First-principles data

| crystal | case | functional | remark | result |
|---|---|---|---|---|
| amorphous GeS2 network | one CO2 molecule, at one cell's bottleneck, centred 2.67 Å from the nearest atom of the undisturbed glass, closest contact C to S 2.88 Å | rev-vdW-DF2 on r2SCAN+rVV10 geometries | not checked against measurements; a learned potential made the glass | gas permeation barrier, taken as the maximum insertion energy along the easiest path through the glass with respect to the free gas 0.38 eV; bottleneck energy of the easiest diffusion path through the glass, relative to the most stable site 0.58 eV |
| amorphous Zr2Al2O7 network | one Ar atom, at one cell's bottleneck, in a ring of 2 Al, 3 Zr and 5 O atoms, centred 1.29 Å from the nearest atom of the undisturbed glass, closest contact Ar to O 2.43 Å | r2SCAN+rVV10 | not checked against measurements; a learned potential made the glass; bonds of the glass change; a lower path may be missing | gas permeation barrier, taken as the maximum insertion energy along the easiest path through the glass with respect to the free gas 5.69 eV; bottleneck energy of the easiest diffusion path through the glass, relative to the most stable site 2.85 eV; ZPE correction to the permeation barrier 0.04 eV |
| a-SiOₓ (x = 1.5, Si44O66 model) | one triplet O2 molecule, at one cell's bottleneck, in a ring of 7 Si and 5 O atoms, centred 1.99 Å from the nearest atom of the undisturbed glass, closest contact O to O 2.43 Å | rev-vdW-DF2 on r2SCAN+rVV10 geometries | not checked against measurements; the glass is a bond-switching model; the search can miss sites where the gas takes an electron or reacts | gas permeation barrier, taken as the maximum insertion energy along the easiest path through the glass with respect to the free gas 1.08 eV; bottleneck energy of the easiest diffusion path through the glass, relative to the most stable site 1.35 eV |
| amorphous Al3O3N network | one N2 molecule, at one cell's bottleneck, in a ring of 5 Al, 1 N and 4 O atoms, centred 0.92 Å from the nearest atom of the undisturbed glass, closest contact N to O 2.19 Å | r2SCAN+rVV10 | not checked against measurements; a learned potential made the glass; bonds of the glass change; for the intact gas, which may also react with the glass; the gas is partly an ion, which semilocal DFT favours; one of the path's saddles is unconfirmed, so the barrier may be too low | gas permeation barrier, taken as the maximum insertion energy along the easiest path through the glass with respect to the free gas 4.16 eV; bottleneck energy of the easiest diffusion path through the glass, relative to the most stable site 2.53 eV; ZPE correction to the permeation barrier 0.07 eV |
| amorphous TiSi2O6 network | one Kr atom, at one cell's bottleneck, in a ring of 1 Ti, 7 Si and 8 O atoms, centred 1.77 Å from the nearest atom of the undisturbed glass, closest contact Kr to O 2.76 Å | r2SCAN+rVV10 | not checked against measurements; a learned potential made the glass | gas permeation barrier, taken as the maximum insertion energy along the easiest path through the glass with respect to the free gas 1.76 eV; bottleneck energy of the easiest diffusion path through the glass, relative to the most stable site 2.09 eV; ZPE correction to the permeation barrier 0.02 eV |
| amorphous Y2Si2O7 network | one Ar atom, at one cell's bottleneck, in a ring of 3 Y, 3 Si and 6 O atoms, centred 1.81 Å from the nearest atom of the undisturbed glass, closest contact Ar to O 2.54 Å | rev-vdW-DF2 on r2SCAN+rVV10 geometries | not checked against measurements; a learned potential made the glass; bonds of the glass change | gas permeation barrier, taken as the maximum insertion energy along the easiest path through the glass with respect to the free gas 4.00 eV; bottleneck energy of the easiest diffusion path through the glass, relative to the most stable site 3.58 eV |
| amorphous HfAl2O5 | one N2 molecule, at one cell's bottleneck, centred 1.89 Å from the nearest atom of the undisturbed glass, closest contact N to O 2.03 Å | PBE0-D3(BJ) on r2SCAN+rVV10 geometries | not checked against measurements; a learned potential made the glass; for the intact gas, which may also react with the glass; the gas reacts beyond the saddle; the gas is partly an ion, which semilocal DFT favours; a lower path may be missing | gas permeation barrier, taken as the maximum insertion energy along the easiest path through the glass with respect to the free gas 5.70 eV; bottleneck energy of the easiest diffusion path through the glass, relative to the most stable site 4.88 eV |
| borosilicate glass with a 4:15 molar ratio of boron to silicon (model composition Si30B8O72) | one NH3 molecule, at one cell's bottleneck, in a ring of 7 Si, 1 B and 8 O atoms, centred 1.77 Å from the nearest atom of the undisturbed glass, closest contact H to O 2.14 Å | r2SCAN on r2SCAN+rVV10 geometries | not checked against measurements; the glass is a bond-switching model; a lower path may be missing | gas permeation barrier, taken as the maximum insertion energy along the easiest path through the glass with respect to the free gas 0.61 eV; bottleneck energy of the easiest diffusion path through the glass, relative to the most stable site 1.59 eV |
| amorphous ZrSiO4 network | one Ne atom, at one cell's bottleneck, in a ring of 2 Zr, 4 Si and 6 O atoms, centred 1.61 Å from the nearest atom of the undisturbed glass, closest contact Ne to O 2.32 Å | rev-vdW-DF2 on r2SCAN+rVV10 geometries | not checked against measurements; a learned potential made the glass | gas permeation barrier, taken as the maximum insertion energy along the easiest path through the glass with respect to the free gas 1.43 eV; bottleneck energy of the easiest diffusion path through the glass, relative to the most stable site 1.51 eV |
| amorphous Y2O3 network | one Ar atom, at one cell's bottleneck, centred 1.71 Å from the nearest atom of the undisturbed glass, closest contact Ar to O 2.61 Å | r2SCAN on r2SCAN+rVV10 geometries | not checked against measurements; a learned potential made the glass; bonds of the glass change; a lower path may be missing | gas permeation barrier, taken as the maximum insertion energy along the easiest path through the glass with respect to the free gas 4.40 eV; bottleneck energy of the easiest diffusion path through the glass, relative to the most stable site 2.82 eV |
| amorphous GeO2 network | one H2 molecule, at one cell's bottleneck, in a ring of 9 Ge and 9 O atoms, centred 2 Å from the nearest atom of the undisturbed glass, closest contact H to O 2.09 Å | PBE0-D3(BJ) on r2SCAN+rVV10 geometries | not checked against measurements; a learned potential made the glass | gas permeation barrier, taken as the maximum insertion energy along the easiest path through the glass with respect to the free gas 0.54 eV; bottleneck energy of the easiest diffusion path through the glass, relative to the most stable site 0.71 eV |
| Si-rich hydrogenated amorphous silicon nitride (a-SiN:H, 13 at.% H, Si52N56H16 supercell) | one Ar atom | r2SCAN on r2SCAN+rVV10 geometries | not checked against measurements; the glass is a bond-switching model | median permeation barrier over 5 cells (highest point on the lowest-barrier path through the glass, relative to the free gas) 5.67 eV; median migration energy Em of 5 model cells (deepest site to the peak of the lowest-barrier path across the glass) 5.11 eV |